Calculations on cubic LaPd₅ (F4̄3m, No. 216) (cell parameters taken from LaCu₅) with DFT (r2SCAN) yield a mean nearest-neighbour (NN) spacing of 2.664 Å and a mean distance between the Pd site and its first-shell neighbors of 2.712 Å.

With vdW-DF2, we obtain for hexagonal Nb₂Cu₃Ni (P6₃/mmc, No. 194) (cell parameters taken from Nb₂Cu₃Al) a mean density of states in a window of roughly ±0.4 eV centred on EF of 1.082 states/eV per atom.

With DFT (r2SCAN), we obtain for tetragonal TaRe₂Ga (P4/mmm, No. 123) an E_form of -0.10 eV/atom.

Calculations on C14H12N2O4 (P-1) (-0.8% biaxial strain in the (001) plane) with HSE06+D3 yield a calculated electronic band gap of 4.18 eV.